Q: What does TM give for α-RuI3 (R-3)?
A: The D(E) averaged from about 0.2 eV below to about 0.2 eV above EF is 1.215 states/eV per atom.

Q: What does LDA give for the (111) surface of Mg6In2N (Fm-3m) (20.4 Å film)?
A: The D(E) averaged from about 0.2 eV below to about 0.2 eV above EF is 0.391 states/eV per atom.

Task: estimate the LDA result for the (110) facet of VWGe4 (C2/m) (6.1 Å film).
Answer: D(E) averaged from about 0.2 eV below to about 0.2 eV above EF 0.556 states/eV per atom

Q: What does HSE12s give for the (11-20) surface of Co2Pd2Ni (R3m) (3.9 Å film) (remark: doubtful: the run may have ended in a false, metastable or unconverged electronic or spin state)?
A: The D(E) averaged from about 0.2 eV below to about 0.2 eV above EF is 0.225 states/eV per atom, the spin polarization ratio near the Fermi energy is 31.79 % and the largest local spin magnetic moment μ_spin is 2.340 μB.

Q: What does HSE06 give for the (100) surface of IrCuZnGa (I-4m2) (3.8 Å film)?
A: The D(E) averaged from about 0.2 eV below to about 0.2 eV above EF is 0.283 states/eV per atom.

Q: What does PBEsol give for Sr2IrN2 (I4/mmm)?
A: The D(E) averaged from about 0.2 eV below to about 0.2 eV above EF is 0.649 states/eV per atom, the Hill shear modulus is 42.89 GPa, the aggregate Young's modulus Y (VRH) is 108.7 GPa, the elastic stiffness constant C11 is 119.6 GPa, the elastic stiffness constant C12 is 49.87 GPa and the elastic stiffness constant C13 is 42.56 GPa.

Task: estimate the TM result for the (100) facet of BaPdGe3 (I4mm) (9.1 Å film) (remark: doubtful).
Answer: D(E) averaged from about 0.2 eV below to about 0.2 eV above EF 0.407 states/eV per atom

Q: What does HSE12s give for a (10-10)-oriented film of Fe6Co5Ni (about 10 Å thick ({211} on the underlying cubic axes), with Ru for the outermost Fe) (remark: doubtful: the cells may differ in a second way, such as a distortion that only some of them made, so their differences needn't come from the stated change)?
A: The D(E) averaged from about 0.2 eV below to about 0.2 eV above EF is 0.238 states/eV per atom and the spin polarization ratio near the Fermi energy is 14.50 %.

Q: What does HSE06 give for the (100) surface of Zr4NiGe (I422) (13.0 Å film)?
A: The D(E) averaged from about 0.2 eV below to about 0.2 eV above EF is 0.848 states/eV per atom.

Task: estimate the HSE06 result for a (100)-oriented film of TiPd2Sn (about 8 Å thick ({110} on the underlying tetragonal axes), with Pt for the outermost Pd).
Answer: D(E) averaged from about 0.2 eV below to about 0.2 eV above EF 0.654 states/eV per atom

Task: estimate the r²SCAN result for the (010) facet of Y5TeSe5 (C2/m) (8.6 Å film).
Answer: D(E) averaged from about 0.2 eV below to about 0.2 eV above EF 0.345 states/eV per atom

Q: What does HISS give for a (110) film of Mn4FePtNi4 (about 9 Å thick (on the ordered crystal's own axes), with Cr for the outermost Mn)?
A: The D(E) averaged from about 0.2 eV below to about 0.2 eV above EF is 0.221 states/eV per atom, the spin polarization ratio near the Fermi energy is 1.77 % and the largest local spin magnetic moment μ_spin is 4.244 μB.

Q: What does r²SCAN give for the (001) surface of Y2Zr2N3 (C2/m) (16.6 Å film)?
A: The D(E) averaged from about 0.2 eV below to about 0.2 eV above EF is 0.509 states/eV per atom.

Task: estimate the r²SCAN result for the (110) facet of Nb5V (C2/m) (12.2 Å film).
Answer: D(E) averaged from about 0.2 eV below to about 0.2 eV above EF 1.233 states/eV per atom

Q: What does HSE06 give for the (10-10) facet of SrAu6Si (R-3m) (3.9 Å film)?
A: The D(E) averaged from about 0.2 eV below to about 0.2 eV above EF is 0.208 states/eV per atom.

Task: estimate the PBEsol+SOC result for the (100) facet of BaCo2Ge2 (I4/mmm) (4.0 Å film) (remark: doubtful).
Answer: D(E) averaged from about 0.2 eV below to about 0.2 eV above EF 0.948 states/eV per atom and largest local spin magnetic moment μ_spin 0.000 μB

Q: What does r²SCAN give for the (110) surface of Sc2AsSb (P4/mmm) (14.0 Å film)?
A: The D(E) averaged from about 0.2 eV below to about 0.2 eV above EF is 0.076 states/eV per atom.

Q: What does rVV10 give for a two-dimensional crystal of IrSnSe4 (C2/m) (2 layers)?
A: The D(E) averaged from about 0.2 eV below to about 0.2 eV above EF is 0.679 states/eV per atom.

Q: What does r²SCAN give for the (110) facet of TiAuZn2 (F-43m) (8.8 Å film)?
A: The D(E) averaged from about 0.2 eV below to about 0.2 eV above EF is 0.552 states/eV per atom.

Task: estimate the r²SCAN result for the (010) facet of V3Al (Cmmm) (4.2 Å film).
Answer: D(E) averaged from about 0.2 eV below to about 0.2 eV above EF 1.085 states/eV per atom

Task: estimate the HSE06 result for MgSc3Pd2 (P4/mmm).
Answer: D(E) averaged from about 0.2 eV below to about 0.2 eV above EF 0.521 states/eV per atom

Q: What does mBEEF give for the (100) facet of Ta4Ru (I4/m) (7.2 Å film)?
A: The D(E) averaged from about 0.2 eV below to about 0.2 eV above EF is 0.807 states/eV per atom.

Q: What does LDA give for the (001) facet of LaIr4Ge6 (I-42m) (13.4 Å film)?
A: The D(E) averaged from about 0.2 eV below to about 0.2 eV above EF is 0.498 states/eV per atom.

Task: estimate the BEEF-vdW result for a (110)-oriented film of Ta5Nb4Pt (about 9 Å thick ({110} on the underlying cubic axes), with Zr for the outermost Nb).
Answer: D(E) averaged from about 0.2 eV below to about 0.2 eV above EF 1.276 states/eV per atom